Simulation summary

* Mo(NMe2)4 adsorbed on bare Ru(0001), adsorbed as the whole molecule, 0.99 per square nanometre: rev-vdW-DF2 (remark: the same calculation in r2SCAN+rVV10 missed its lab check) E_slab+ads − E_slab − E_ads,free -3.83 eV
* octafluorocyclobutane adsorbed on hydroxylated monoclinic HfO2(-111), with 2.3 terminal OH and 2.3 bridging OH per nm², adsorbed as the whole molecule, 0.76 per square nanometre: RPBE-D3//r2SCAN+rVV10 (remark: not checked against measurements) E_slab+ads − E_slab − E_ads,free -0.20 eV
* GaMe3 adsorbed on bare α-quartz SiO2(0001), closed by siloxane bridges, adsorbed as the whole molecule, 0.70 per square nanometre: r2SCAN+rVV10 (remark: not checked against measurements) E_slab+ads − E_slab − E_ads,free -0.49 eV
* AlCl3 adsorbed on AlN(10-10) carrying a single OH on every top-layer Al and a single H on every top-layer N, adsorbed as the whole molecule, 1.08 per square nanometre: HSE06-D3//r2SCAN+rVV10 (remark: not checked against measurements; counts from the monomer, though the vapour can be largely dimers; the surface is metastable, as it has a lower form; a bond of the surface opens) E_slab+ads − E_slab − E_ads,free -2.40 eV
* atomic F adsorbed on Pt(111), with a quarter layer of O in fcc hollows (2×2), 0.94/nm² coverage: r2SCAN+rVV10 (remark: not checked against measurements; the program warned about an electronic state) E_slab+ads − E_slab − E_ads,free -3.01 eV, adsorption energy referenced to half a gas-phase F2 molecule -2.15 eV
* NH3 adsorbed on hydroxylated wurtzite ZnO(0001), with 5.6 bridging OH per nm², coverage 0.92 per nm², intact: HSE06-D3//r2SCAN+rVV10 (remark: not checked against measurements; the slab has an unscreened polarization field; a bond of the surface opens) E_slab+ads − E_slab − E_ads,free -1.22 eV
* fluorinated α-Al2O3(1-102) (8.2 nm⁻² terminal F, 8.2 nm⁻² bridging F) with adsorbed NH3, adsorbed as the whole molecule, 0.82 per square nanometre: rev-vdW-DF2//r2SCAN+rVV10 (remark: not checked against measurements; the surface is metastable, as it has a lower form; a bond of the surface opens) E_slab+ads − E_slab − E_ads,free -1.54 eV
* Si2H6 adsorbed on CoSi(100) exposing both Co and Si atoms: rev-vdW-DF2 (remark: this method missed its lab check; some starts fell apart, so it may be short-lived) chemisorption or physisorption energy (negative if bound) -2.26 eV, E_f (vs. SiH4(g), H2(g)) -2.15 eV
* H2S on Si0.5Ge0.5(100) with Si–OH and Ge–H on every dimer, arranged on alternate sides of the row, adsorbed as the whole molecule, 0.82 per square nanometre: rev-vdW-DF2//r2SCAN+rVV10 (remark: not checked against measurements; one random arrangement of the alloy) E_slab+ads − E_slab − E_ads,free -0.43 eV
* C2H6 adsorbate on the silicon-terminated (111) face of TiSi2 in the C54 structure: rev-vdW-DF2 (remark: this method missed its lab check) chemisorption or physisorption energy (negative if bound) -0.22 eV, E_f (vs. CH4(g), H2(g)) 0.50 eV
* SiH2I2 adsorbed on TiN(111), with a full layer of NH in the places of the next N, coverage 1.08 per nm², intact: vdW-DF2 (remark: not checked against measurements; an idealized termination; at best metastable, as a reacted form is lower in r2SCAN+rVV10) E_slab+ads − E_slab − E_ads,free -0.46 eV
* W(CO)6 on Mo(110) bearing a (2×1) half layer of O at threefold sites, adsorbed as the whole molecule, 0.89 per square nanometre: rev-vdW-DF2 (remark: not checked against measurements; at best metastable, as a reacted form is lower in r2SCAN+rVV10) E_slab+ads − E_slab − E_ads,free -0.53 eV